First-principles data

DFT (PBEsol) run on MoTaAlC (P-6m2) finished: bulk modulus B = 202 GPa
DFT (PBEsol) run on BaCuAuF6 (C2) finished: bulk modulus B = 42 GPa
rev-vdW-DF2 run on SnBiO2I (I4mm) finished: bulk modulus B = 40 GPa
HSE06 hybrid DFT run on BaMgTl2Cl6 (R-3) finished: bulk modulus B = 21 GPa